Calculated properties

Task: estimate the HSE06 result for triclinic OsW2Te4 (P-1).
Answer: calculated band gap 0.7 eV

Q: What does r2SCAN give for RbGdHf2O6 (Cmc21)?
A: The shear modulus is 88 GPa and the Young's modulus is 221 GPa.

Task: estimate the r2SCAN result for the monoclinic ZnSc8Ti9N18(100) surface (C2/m).
Answer: surface energy 1.4 J/m2

Task: estimate the HSE06 result for galenobismutite (PbBi2S4) (wavelength: 193).
Answer: refractive index at 193 nm on HSE06's bands 1.28 and birefringence at 193 nm on HSE06's bands 0.246

Q: What does r2SCAN give for rhombohedral CaAlC (R-3m)?
A: The energy of formation is -0.2 eV/atom.

Q: What does r2SCAN give for cubic RbBaYWO6 (F-43m)?
A: The energy of formation is -3.0 eV/atom.

Q: What does r2SCAN give for cubic Sc2RuSn (Fm-3m)?
A: The volume is 19 Å³/atom.

Q: What does r2SCAN give for hexagonal Pt2Ag2B (P6_3/mmc)?
A: The net moment is 0.0 μB/atom.

Q: What does r2SCAN+rVV10 give for the orthorhombic CsCuMgTe3(111) surface (Cmcm) (remark: perhaps lowered by a distortion)?
A: The surface energy is 0.2 J/m2.

Q: What does r2SCAN+rVV10 give for the tetragonal BiScSe(110) surface (P4/nmm)?
A: The work function is 3.9 eV.

Task: estimate the HSE06+D3 result for tetragonal CuCdAuSiTe4 (I-4).
Answer: calculated band gap 1.1 eV

Q: What does PBEsol give for HfZrN2 (R-3m)?
A: The resistivity at 300 K of a square wire 8 nm wide is 20.8 μΩ cm.

Q: What does r2SCAN give for Y3Ga3Al2O12 garnet?
A: The bulk modulus is 180 GPa.

Q: What does DD-r2SCANH with spin-orbit coupling give for tetragonal ZnSi2CN2 (I-4m2)?
A: The excess of the least direct gap over the band gap by DD-r2SCANH is 0.11 eV.

Task: estimate the r2SCAN result for tetragonal ScAsSe (P4/nmm).
Answer: density 5.62 g/cm³, energy above competing phases 64 meV/atom, cohesive energy 4.53 eV/atom and states at Fermi level 0.14 per eV per atom

Q: What does r2SCAN give for tetragonal HfNb4Cu2 (I4mm)?
A: The shear modulus is 31 GPa and the Young's modulus is 87 GPa.

Q: What does r2SCAN give for rhombohedral LaSn6Ru3IrTe6 (R3)?
A: The bulk modulus is 85 GPa.

Q: What does r2SCAN give for tetragonal ordered CsTa0.4Nb0.6O2F2 (I4/m)?
A: The electronic permittivity is 3.40, the lowest optical vibration at Γ is -100 cm⁻¹ and the highest vibration at Γ, with the longitudinal shift is 950 cm⁻¹.

Task: estimate the r2SCAN result for rhombohedral Cd3Sn (R-3m).
Answer: energy of formation 0.1 eV/atom

Task: estimate the PBEsol result for orthorhombic Mg2NiCuGeP (Pmm2).
Answer: volume 15 Å³/atom

Task: estimate the r2SCAN result for hexagonal GdTa3O6 (P6_322) (remark: the magnetic order is undecided).
Answer: largest atomic moment 6.85 μB, magnetisation 0.63 T and lead of parallel spins over the best other order 0.0 meV per magnetic atom

Q: What does Boltzmann equation in PET-MAD, on a structure that the potential relaxed and DFT didn't give for cubic YOH (F-43m) (temperature: 300)?
A: The mean lattice thermal conductivity at 300 K by the Boltzmann equation in a learned potential is 32.94 W/(m K), the lattice thermal conductivity in its best direction at 300 K by the Boltzmann equation in a learned potential is 32.94 W/(m K), the lattice thermal conductivity in its worst direction at 300 K by the Boltzmann equation in a learned potential is 32.94 W/(m K), the ratio of the best direction's lattice thermal conductivity to the worst's at 300 K by the Boltzmann equation in a learned potential is 1.00, the mean lattice thermal conductivity with one isotope of each element at 300 K by the Boltzmann equation in a learned potential is 33.00 W/(m K) and the mean width of the phonons, as a share of their frequency, at 300 K by the Boltzmann equation in a learned potential is 0.79 %.

Q: What does r2SCAN give for monoclinic Li3UO3N (C2/m)?
A: The energy of formation is -2.3 eV/atom.

Task: estimate the r2SCAN result for orthorhombic Dy2MgTa2WN6 (Cmcm).
Answer: energy of formation -1.4 eV/atom